DFT results

## PdPt2TeS5 (Cm)
LAK results
remark: doubtful: it includes the strain energy of another functional's geometry
mixing enthalpy with respect to Cm Pt3TeS5 and Cm Pd3TeS5: -13.48 meV per atom